Computed values

## monoclinic PbGe₃SSe₃ in #8
PET-OMat-S (machine-learned potential) results
average volume per atom: 25.1 Å³/atom

## orthorhombic K₂TeI₂Br₂ in #69
r²SCAN results
average volume per atom: 39.5 Å³/atom

## Sc2CrReCSi2 in P1
GGA-PBEsol results
average volume per atom: 14.6 Å³/atom

## orthorhombic intermetallic Ni₂In₃Bi in #42
GGA-PBEsol results
average volume per atom: 18.8 Å³/atom